Simulation summary

Q: What does r2SCAN give for neutral v<sub>Pd</sub> in PdPtBa<sub>4</sub>Br<sub>2</sub> (P2/m) (simulation box of 32 atoms)?
A: The mean outward displacement of first-shell atoms from the defect site is 0.072 Å and the largest displacement magnitude among host-lattice atoms is 0.077 Å.

Task: estimate the r2SCAN result for neutral v<sub>In</sub> (10-fold site) in In<sub>9</sub>Ir<sub>2</sub>Sr (P6/mmm) (simulation box of 36 atoms).
Answer: mean outward displacement of first-shell atoms from the defect site -0.124 Å and largest displacement magnitude among host-lattice atoms 0.383 Å

Task: estimate the r2SCAN result for neutral v<sub>In</sub> (12-fold site) in In<sub>4</sub>RuY<sub>5</sub> (P4/mmm) (simulation box of 40 atoms) (remark: doubtful: the result may have an error that comes from the set-up or the analysis).
Answer: mean outward displacement of first-shell atoms from the defect site -0.052 Å

Q: What does r2SCAN give for neutral Nb<sub>Y</sub> in NbTiY<sub>2</sub>Ge<sub>2</sub> (P-4m2) (simulation box of 24 atoms)?
A: The mean outward displacement of first-shell atoms from the defect site is -0.038 Å and the largest displacement magnitude among host-lattice atoms is 0.092 Å.

Task: estimate the PBEsol result for neutral v<sub>Cs</sub> (next to 4 F and 2 H) in Cs<sub>5</sub>HF<sub>4</sub> (I4/m) (simulation box of 30 atoms).
Answer: mean outward displacement of first-shell atoms from the defect site 0.322 Å and largest displacement magnitude among host-lattice atoms 0.331 Å

Task: estimate the r2SCAN result for neutral v<sub>P</sub> (site 2 of 2) in Mg<sub>2</sub>NaKP<sub>2</sub> (P4mm) (simulation box of 24 atoms).
Answer: mean outward displacement of first-shell atoms from the defect site 0.029 Å and largest displacement magnitude among host-lattice atoms 0.152 Å

Q: What does PBEsol give for a neutral Ta vacancy (site 2 of 2) in CrTiTaC3 (Cm) (24-atom cell)?
A: The mean outward displacement of first-shell atoms from the defect site is -0.016 Å and the largest displacement magnitude among host-lattice atoms is 0.341 Å.

Q: What does PBEsol give for neutral v<sub>Ga</sub> (5-fold site) in Ga<sub>6</sub>Rh<sub>4</sub>Sr (P-6m2) (simulation box of 33 atoms)?
A: The mean outward displacement of first-shell atoms from the defect site is -0.029 Å and the largest displacement magnitude among host-lattice atoms is 0.097 Å.

Task: estimate the r2SCAN result for neutral v<sub>Pt</sub> (site 1 of 4) in Pt<sub>8</sub>LaSr<sub>3</sub> (Cm) (simulation box of 36 atoms).
Answer: mean outward displacement of first-shell atoms from the defect site -0.009 Å and largest displacement magnitude among host-lattice atoms 0.077 Å

Task: estimate the r2SCAN result for neutral v<sub>Sn</sub> (next to 6 Au) in Sn<sub>2</sub>CuAu (P-3m1) (simulation box of 36 atoms).
Answer: mean outward displacement of first-shell atoms from the defect site -0.041 Å and largest displacement magnitude among host-lattice atoms 0.076 Å

Q: What does PBEsol give for neutral v<sub>Se</sub> (3-fold site) in Chevrel phase Mo<sub>6</sub>PuSe<sub>8</sub> (R-3) (simulation box of 30 atoms)?
A: The mean outward displacement of first-shell atoms from the defect site is -0.048 Å and the largest displacement magnitude among host-lattice atoms is 0.096 Å.

Q: What does r2SCAN give for neutral v<sub>Mg</sub> in Ir<sub>2</sub>MgO<sub>6</sub> (P4<sub>2</sub>/mnm) (simulation box of 36 atoms)?
A: The mean outward displacement of first-shell atoms from the defect site is 0.088 Å and the largest displacement magnitude among host-lattice atoms is 0.123 Å.

Task: estimate the r2SCAN+rVV10 result for a neutral W vacancy in NbWTe4 (P-3m1) (48-atom cell).
Answer: mean outward displacement of first-shell atoms from the defect site -0.047 Å and largest displacement magnitude among host-lattice atoms 0.171 Å

Task: estimate the r2SCAN result for neutral v<sub>Hf</sub> (site 3 of 3) in Zr<sub>2</sub>Hf<sub>3</sub>C<sub>3</sub>N<sub>2</sub> (P1) (simulation box of 30 atoms).
Answer: mean outward displacement of first-shell atoms from the defect site 0.127 Å and largest displacement magnitude among host-lattice atoms 0.135 Å

Task: estimate the r2SCAN result for neutral v<sub>Ga</sub> in GaInSc<sub>6</sub> (P4/mmm) (simulation box of 32 atoms).
Answer: mean outward displacement of first-shell atoms from the defect site 0.059 Å and largest displacement magnitude among host-lattice atoms 0.246 Å

Task: estimate the r2SCAN result for a neutral S vacancy (site 3 of 3) in Pb6S5Te (P-3m1) (36-atom cell).
Answer: mean outward displacement of first-shell atoms from the defect site -0.070 Å and largest displacement magnitude among host-lattice atoms 0.093 Å

Task: estimate the r2SCAN result for neutral v<sub>S</sub> in La<sub>3</sub>Te<sub>2</sub>S (P-3m1) (simulation box of 24 atoms).
Answer: mean outward displacement of first-shell atoms from the defect site 0.071 Å and largest displacement magnitude among host-lattice atoms 0.073 Å

Task: estimate the r2SCAN result for neutral v<sub>Fe</sub> (site 1 of 3) in GaCo<sub>6</sub>Fe<sub>5</sub> (Immm) (simulation box of 24 atoms).
Answer: mean outward displacement of first-shell atoms from the defect site 0.002 Å and largest displacement magnitude among host-lattice atoms 0.024 Å

Task: estimate the r2SCAN result for neutral v<sub>Te</sub> (site 4 of 6) in Zn<sub>2</sub>HgTe<sub>3</sub> (Cm) (simulation box of 36 atoms).
Answer: mean outward displacement of first-shell atoms from the defect site -0.015 Å and largest displacement magnitude among host-lattice atoms 1.505 Å

Q: What does r2SCAN give for neutral v<sub>Ta</sub> (6-fold site) in Ta<sub>5</sub>Ba<sub>2</sub>O<sub>9</sub> (P4/mmm) (simulation box of 32 atoms)?
A: The mean outward displacement of first-shell atoms from the defect site is 0.157 Å and the largest displacement magnitude among host-lattice atoms is 0.350 Å.

Task: estimate the PBEsol result for a neutral Pt vacancy in Co4PtNi (Pmm2) (36-atom cell).
Answer: mean outward displacement of first-shell atoms from the defect site -0.052 Å and largest displacement magnitude among host-lattice atoms 0.077 Å

Q: What does r2SCAN give for a neutral Ti vacancy in TiNbC (R-3m) (24-atom cell)?
A: The mean outward displacement of first-shell atoms from the defect site is 0.064 Å and the largest displacement magnitude among host-lattice atoms is 0.085 Å.

Q: What does r2SCAN+D3(BJ) give for neutral v<sub>Y</sub> in Y<sub>2</sub>CI<sub>2</sub> (P-3m1) (simulation box of 45 atoms)?
A: The mean outward displacement of first-shell atoms from the defect site is 0.260 Å and the largest displacement magnitude among host-lattice atoms is 0.261 Å.

Q: What does HSE06 give for a neutral Cd vacancy in KAgCdS2 (P2/c) (30-atom cell)?
A: The mean outward displacement of first-shell atoms from the defect site is -0.091 Å and the largest displacement magnitude among host-lattice atoms is 1.292 Å.

Q: What does r2SCAN give for neutral v<sub>Te</sub> in Y<sub>4</sub>As<sub>3</sub>Te (Pmmm) (simulation box of 32 atoms)?
A: The mean outward displacement of first-shell atoms from the defect site is -0.059 Å and the largest displacement magnitude among host-lattice atoms is 0.114 Å.

Task: estimate the r2SCAN result for a neutral Ni vacancy (site 1 of 2) in HfTaNi6 (P-6m2) (24-atom cell).
Answer: mean outward displacement of first-shell atoms from the defect site -0.010 Å and largest displacement magnitude among host-lattice atoms 0.130 Å

Q: What does r2SCAN give for neutral Ca<sub>Zn</sub> (site 2 of 2) in Bi<sub>3</sub>Zn<sub>2</sub>Ca<sub>2</sub> (P-1) (simulation box of 28 atoms)?
A: The mean outward displacement of first-shell atoms from the defect site is 0.209 Å and the largest displacement magnitude among host-lattice atoms is 0.404 Å.

Q: What does r2SCAN give for neutral v<sub>Mg</sub> in BiMgK (P4/nmm) (simulation box of 24 atoms)?
A: The mean outward displacement of first-shell atoms from the defect site is -0.011 Å and the largest displacement magnitude among host-lattice atoms is 0.118 Å.

Q: What does r2SCAN give for a neutral Sc vacancy (site 2 of 4) in YScN2 (Pmm2) (32-atom cell)?
A: The mean outward displacement of first-shell atoms from the defect site is 0.197 Å and the largest displacement magnitude among host-lattice atoms is 0.283 Å.

Task: estimate the r2SCAN result for neutral v<sub>Ge</sub> (site 4 of 7) in SnGe<sub>7</sub>Si<sub>4</sub> (Pm) (simulation box of 24 atoms).
Answer: mean outward displacement of first-shell atoms from the defect site -0.156 Å and largest displacement magnitude among host-lattice atoms 0.375 Å

Q: What does r2SCAN give for a neutral Zn vacancy in CdZn2SeTe2 (I-4m2) (30-atom cell)?
A: The mean outward displacement of first-shell atoms from the defect site is -0.082 Å and the largest displacement magnitude among host-lattice atoms is 0.229 Å.

Q: What does r2SCAN give for a neutral Si-on-Se antisite (site 1 of 2) in La6SiP2Se3 (C2/m) (36-atom cell)?
A: The mean outward displacement of first-shell atoms from the defect site is -0.056 Å and the largest displacement magnitude among host-lattice atoms is 0.062 Å.